formula; space group; theory; result; experimental value
TlCu(SO4)(OH); P2_1/m; r2SCAN+rVV10 shifted to the HSE06 gap; "principal refractive index at 589 nm (35° from a) 1.79; n(589 nm) at 40° from c 1.84; index of refraction for b-polarized light (589 nm) 1.88"; -
CsCaRhF6; Imma; r2SCAN shifted to the HSE06 gap; "RI at 589 nm (along a) 1.64; index of refraction for b-polarized light (589 nm) 1.54; index of refraction for c-polarized light (589 nm) 1.54"; -
Tl2YInCl6; R3; r2SCAN+rVV10 shifted to the HSE06 gap; "real part of the refractive index at 589 nm with the electric field perpendicular to c 2.05; index of refraction for c-polarized light (589 nm) 2.06"; -
TiGeO3; R-3; r2SCAN+U+rVV10 shifted to the HSE06 gap; "real part of the refractive index at 589 nm with the electric field perpendicular to c 2.61; index of refraction for c-polarized light (589 nm) 2.37"; -
CaMg3(CO3)4; R32; r2SCAN shifted to the HSE06 gap; "real part of the refractive index at 589 nm with the electric field perpendicular to c 1.70; index of refraction for c-polarized light (589 nm) 1.52"; refractive index 1.6218 (huntite, at 589 nm, in the basal plane, natural sample with minor Sr), refractive index 1.615 (huntite, at 589 nm, along c)
YSCl; Pmmn; r2SCAN+rVV10 shifted to the HSE06 gap; "RI at 589 nm (along a) 2.14; index of refraction for b-polarized light (589 nm) 2.26; index of refraction for c-polarized light (589 nm) 2.05"; -
NaAgMnI4; I-4; r2SCAN+U+rVV10 shifted to the HSE06 gap; "real part of the refractive index at 589 nm with the electric field perpendicular to c 2.01; index of refraction for c-polarized light (589 nm) 2.00"; -
NpH2Br; R-3m; r2SCAN+rVV10 shifted to the HSE06 gap; "real part of the refractive index at 589 nm with the electric field perpendicular to c 2.57; index of refraction for c-polarized light (589 nm) 2.36"; -
LiCmSe2; I4_1/amd; r2SCAN shifted to the HSE06 gap; "real part of the refractive index at 589 nm with the electric field perpendicular to c 2.83; index of refraction for c-polarized light (589 nm) 2.77"; -
KCdVBr6; C2/c; r2SCAN+U+rVV10 shifted to the HSE06 gap; "n(589 nm) at 14° from c 1.90; index of refraction for b-polarized light (589 nm) 1.95; principal refractive index at 589 nm (15° from a) 1.96"; -
ZnMnIn4Se8; P-4; r2SCAN+rVV10 shifted to the HSE06 gap; "real part of the refractive index at 589 nm with the electric field perpendicular to c 2.96; index of refraction for c-polarized light (589 nm) 2.90"; -
Tb2NiMnO6; P2_1/c; r2SCAN+U shifted to the HSE06 gap; "n(589 nm) at 18° from c 2.39; principal refractive index at 589 nm (16° from a) 2.42; index of refraction for b-polarized light (589 nm) 2.45"; -